Computed values

Pt3Al in Pm-3m, on the lattice of Pt3In by GGA-PBEsol => B$_{0}$ 153 GPa
AlGaP$_{2}$ in Pmc2$_{1}$ by PBE+D3(BJ) => m$_{e}$* 0.31 m_0
zirconium titanate in I-4m2, +0.8% biaxial strain in the (001) plane by GGA-PBE => strain energy 1.177 meV atom⁻¹, ⟨σ$_{∥}$⟩ (tension positive) 1.976 GPa
LaKSiS$_{4}$ in P2$_{1}$/m, -1.5% uniaxial strain along [100] by BLYP+D3(BJ) (remark: doubtful) => hole effective mass (harmonic mean over directions) 0.744 m_0
TiLa$_{2}$CaO$_{6}$ in P2$_{1}$/c by GGA-PBEsol => V/N 13.3 Å³ per atom
Cd$_{2}$AgCCl in Imma, Cm order by optB88-vdW (remark: doubtful: it includes the strain energy of another functional's geometry) => relative energy vs. P4mm ordering -6.364 meV atom⁻¹
SnZrSr$_{2}$O$_{6}$ in I4/m by MACE-MPA-0+D3(BJ) (machine-learned potential) => relative energy vs. the Pmm2 polymorph -60.58 meV atom⁻¹
In$_{4}$PN$_{3}$ in P-43m by PBE+D3(BJ) (remark: doubtful) => theoretical Vickers hardness (H$_{v}$, empirical model) 5.857 GPa, polycrystalline longitudinal sound velocity 5.057 km s⁻¹, polycrystalline shear wave velocity 2.526 km s⁻¹, Debye temperature from elastic constants 320.9 K
Ti$_{2}$YCsO$_{6}$ in P4/mmm, at 2.5 GPa by LDA => computed minimum direct energy gap 1.629 eV
Ge$_{2}$SSe in Pmn2$_{1}$ by GGA-PBE => hole effective mass (harmonic mean over directions) 0.307 m_0
Mn3SnP in R-3m by GGA-PBE => D$_{calc}$ 6.272 g cm⁻³, average nearest-neighbor distance 2.342 Å, a 5.831 Å, unit cell dimension c 8.483 Å, ⟨d$_{NN}$⟩ (P site, 6-fold coordination) 2.198 Å
AgKGeF$_{6}$ in F-43m by PBE+D3(BJ) => B$_{0}$ 40 GPa